Computed values

clean GaAs (110) facet, reaction Ga(C2H5)3(g) → Ga(C2H5)2* + C2H5* (dissociative adsorption; Ga(C2H5)2 goes to the As atom and C2H5 to the Ga atom) at two bonded surface atoms (bare Ga and bare As), in-plane supercell area 1.35 nm² | RPBE//r2SCAN+rVV10 (remark: not checked against measurements) | precursor-state adsorption energy before reaction (negative = bound): 0.24 eV | energy of the product relative to the separated reactants: -0.14 eV
α-cristobalite SiO2(101) with 4.9 single silanols per nm², reaction O-Co(C5H5)* + iPrOH → O-Co(OiPr)* + CpH (co-reactant's ligand exchange; following O-H* + CoCp2 → O-Co(C5H5)* + CpH; the grafted Co is bonded to one O and one OH of the surface), 1.63 nm² cell | r2SCAN+rVV10 (remark: not checked against measurements; the reference surface isn't in its lowest form; the reference surface relaxed to a lower form) | precursor-state adsorption energy before reaction (negative = bound): -1.02 eV
Ge(100)-(2×1), with one Br on each dimer atom, etch step (*Ge)2(*GeBr)GeBr + H2O(g) → (*Ge)2(*GeBr)Ge(OH) + HBr(g) (H2O replacing Br), 1.28 nm² cell | HSE06-D3(BJ)//r2SCAN+rVV10 with a ωB97M-V cluster correction (remark: not checked against measurements) | adsorption energy of the pre-reaction complex (negative if exothermic): -0.46 eV | E(separated products) − E(separated reactants): 0.78 eV | final-state energy relative to the separated reactants (products still adsorbed): 0.50 eV | desorption energy of the gas-phase product: 0.27 eV
4H-SiC(000-1) slab whose top-layer C atoms are each capped with a single H, etch step (*Si)3CH + H(g) → (*Si)2CH2 + *Si• (H• breaking the C-Si back bond, from the C side), A_cell = 0.98 nm² | HSE06-D3(BJ)//r2SCAN+rVV10 with a ωB97M-V cluster correction (remark: not checked against measurements; on the hexagonally stacked one of this polytype's two terraces) | adsorption energy of the pre-reaction complex (negative if exothermic): 0.04 eV | E(product) − E(separated reactants): 0.59 eV
mono-F-terminated Si(100)-(2×1) (one F bonded to each dimer atom), etch step (*Si)2(*SiF)GeF + HF(g) → (*Si)2GeF2 + *SiHF (HF breaking the Ge-Si dimer bond; Ge in place of the reacting Si atom), 1.18 nm² slab cell | RPBE//r2SCAN+rVV10 (remark: not checked against measurements) | adsorption energy of the unreacted molecule (negative = exothermic): -0.13 eV
clean monoclinic HfO2(-111), reaction Zr(NMe2)4 → Zr(NMe2)3* + NMe2* (dissociative adsorption), in-plane supercell area 1.31 nm² | HSE06-D3(BJ)//r2SCAN+rVV10 (remark: not checked against measurements) | precursor-state adsorption energy before reaction (negative = bound): -4.03 eV | reaction energy at the most stable site found, from separated reactants to product: -4.44 eV
H-covered Si0.5Ge0.5(100) surface (2×1, 1 H on each dimer atom), etch step (*GeH)(*Si)2Si(OH) + H2O(g) → (*GeH)(*Si)Si(OH)2 + *SiH (H2O breaking the Si-Si back bond), central Si, starting bonds to O/Si/Si/Ge = 1.66/2.35/2.36/2.47 Å, dissociation of the 2.36 Å bond, 1.22 nm² per cell | r2SCAN+rVV10 (remark: not checked against measurements; one random arrangement of the alloy) | adsorption energy of the pre-reaction complex (negative if exothermic): -0.51 eV | E(product) − E(separated reactants): -0.50 eV
fluorinated α-Al2O3(0001), θ(F) = 10.2 nm⁻², ligand transfer F* + CCl4 → Cl* + CFCl3, which hands Cl to a top Al atom (originally bonded to 2 O and 2 F), 1.37 nm² slab cell | ωB97M-V//r2SCAN+rVV10 (remark: not checked against measurements; the starting site has a lower form) | adsorption energy of the unreacted molecule (negative = exothermic): -0.42 eV | E_rxn, isolated reactants to isolated products: -0.04 eV | E(adsorbed products) − E(separated reactants): -0.40 eV | product desorption energy: 0.36 eV
clean InAs(001)-β2(2×4), reaction Ga(C2H5)3(g) → Ga(C2H5)2* + C2H5* (dissociative adsorption; Ga(C2H5)2 goes to the As atom and C2H5 to the In atom) at a threefold atom at the trench's edge and the dimer atom that it bears (bare In and bare As), 2.96 nm² cell | HSE06-D3(BJ)//r2SCAN+rVV10 (remark: not checked against measurements) | precursor-state adsorption energy before reaction (negative = bound): -1.19 eV | energy of the product relative to the separated reactants: -1.65 eV
H-terminated Ge(001)-(2×1) except at the reaction site, reaction SiH3CH3(g) → SiH2CH3* + H* (dissociative adsorption; SiH2CH3 goes to the Ge atom and H to the Sn atom) at the two atoms of one dimer (bare Ge and bare Sn), in-plane supercell area 2.56 nm² | RPBE//r2SCAN+rVV10 (remark: not checked against measurements) | precursor-state adsorption energy before reaction (negative = bound): 0.23 eV | energy of the product relative to the separated reactants: -0.51 eV
clean (10-10) AlN, reaction N2H4(g) → NH2* + NH2* (dissociative adsorption; NH2 goes to the Al atom and NH2 to the N atom) at two top atoms that face each other across a trough (bare Al and bare N), A_cell = 1.23 nm² | r2SCAN+rVV10 (remark: not checked against measurements) | energy of adsorption of the unreacted species (exothermic taken as negative): -2.77 eV | energy of reaction from isolated reactants to product: -2.27 eV
anatase TiO2(001) with a terminal hydroxyl coverage of 4.7 OH/nm², reaction O-Ti(OEt)3* + H2O → O-Ti(OH)(OEt)2* + EtOH (co-reactant's ligand exchange; following O-H* + Ti(OEt)4 → O-Ti(OEt)3* + EtOH; the grafted Ti is bonded to one O and one OH of the surface), in-plane supercell area 1.28 nm² | HSE06-D3(BJ)//r2SCAN+rVV10 (remark: not checked against measurements) | precursor-state adsorption energy before reaction (negative = bound): -0.45 eV | energy of reaction between isolated reactants and isolated products: 0.27 eV | reaction energy excluding product desorption (separated reactants to adsorbed products): -0.57 eV | desorption energy of the gaseous product: 0.85 eV
clean mixed-dimer InP(001)-2×4, reaction As(CH3)3(g) → As(CH3)2* + CH3* (dissociative adsorption; As(CH3)2 goes to the P atom and CH3 to the In atom) at the two atoms of one dimer (bare In and bare P), A_cell = 2.77 nm² | r2SCAN+rVV10 (remark: not checked against measurements) | energy of adsorption of the unreacted species (exothermic taken as negative): -0.91 eV | energy of reaction from isolated reactants to product: -0.91 eV
bare wurtzite ZnO(10-10), reaction SiH3(NiPr2) → SiH3* + NiPr2* (dissociative adsorption), 1.34 nm² cell | HSE06-D3(BJ)//r2SCAN+rVV10 (remark: not checked against measurements) | precursor-state adsorption energy before reaction (negative = bound): -1.19 eV
β-Si3N4(0001) with 6.0 NH2 and 6.0 NH per nm², etch step (*N)2(*NH)SiH + HCl(g) → (*N)2(*NH)SiCl + H2(g) (HCl replacing H), 1.50 nm² cell | r2SCAN+rVV10 (remark: not checked against measurements; a proton is already shared or passed in the adsorbed state) | adsorption energy of the pre-reaction complex (negative if exothermic): -1.14 eV
clean GaAs (110) facet, reaction PH3(g) → PH2* + H* (dissociative adsorption; PH2 goes to the Ga atom and H to the Bi atom) at two bonded surface atoms (bare Ga and bare Bi), in-plane supercell area 1.35 nm² | r2SCAN+rVV10 (remark: not checked against measurements) | precursor-state adsorption energy before reaction (negative = bound): -0.81 eV | energy of the product relative to the separated reactants: 0.09 eV